Calculated properties

aminated (001) surface of monoclinic HfO2 with 3.8 bridging NH2 and 3.8 bridging OH groups per nm², F atom (bonded to 2 Hf of the surface) of reacted MoF6 (split into F5Mo (on O) and F (on Hf)), adsorbed at a surface density of 0.95 × 10¹⁴ per cm² | r2SCAN on r2SCAN+rVV10 geometries (remark: the surface is metastable, as it has a lower form; other products may be lower) | ground-state QTAIM charge of F -0.78 e | Bader charge on core-ionised F, counting the hole's positive charge -0.02 e | gain in QTAIM electron population of the adsorbate due to the core hole (exaggerates the charge transfer) 0.10